First-principles data

Task: estimate the HSE06 result for Mn_Al in B3 aluminum arsenide (in its lowest form at each charge) (remark: a charge isn't stable at this strain; not checked against measurements).
Answer: transition level above the valence band top at +2% biaxial strain in the (001) plane in the most favourable orientation (+1/0) -0.136 eV and transition level above the valence band top at -1% strain under uniaxial stress along [110] in the most favourable orientation (+1/0) -0.054 eV